Within DFT-HSE06, Ag₄Hg (No. 71) is found to have a calculated energy gap of 0.00 eV.
Be₂Zn₃S₄Se (No. 119) was studied in DFT-HSE06, where its calculated energy gap equals 3.87 eV.
GaInAsBi (No. 156) (lattice fixed to that of GaInAsSb) was studied in DFT-HSE06, where its calculated energy gap equals 0.00 eV.
KSbO₂ (No. 15) was studied in DFT-HSE06, where its calculated energy gap equals 3.04 eV.
Within HISS, TaW5 (Cmmm) (-2.4% uniaxial strain along [001]) is found to have a calculated energy gap of 0.00 eV.
Within HSE03, AgAuBr₂Cl₂ (No. 2) is found to have a calculated energy gap of 1.25 eV.
LiO8 (C2) (-2.4% biaxial strain in the (001) plane) was studied in DFT-HSE06, where its calculated energy gap equals 0.00 eV.
Within MS-PBEl, AlTe (No. 225) (under uniaxial strain of -0.75% in the [001] direction) is found to have a calculated energy gap of 0.00 eV.
Within TASK, PbSnS₂ (No. 59) is found to have a calculated energy gap of 1.02 eV. As measured, PbSnS2 (Pnma) has an optical gap of 1.05 eV.
SrPbP (No. 129) was studied in HSE12s, where its calculated energy gap equals 0.00 eV.
RhPt5 (C2/m) was studied in DFT-PBEsol, where its calculated energy gap equals 0.00 eV.
Ta₂C (No. 58) was studied in DFT-HSE06, where its calculated energy gap equals 0.00 eV. As measured, Ta2C (hexagonal L'3 type, P63/mmc) has a band gap of 0 eV (a metal, no gap).
Rb₂PdO₂ (No. 36) (lattice fixed to that of K₂PdO₂) was studied in r2SCAN+D3(BJ)-ATM, where its calculated energy gap equals 1.72 eV.
Within DFT-r2SCAN, ThSF₂ (No. 59) is found to have a calculated energy gap of 3.04 eV.
Within DFT-PBEsol, ZrV2C2 (R-3m) is found to have a calculated energy gap of 0.00 eV.
Within HISS, NiAs-type NbS (under biaxial strain of +3% in the (101̄0) plane, other dimensions fixed) is found to have a calculated energy gap of 0.00 eV.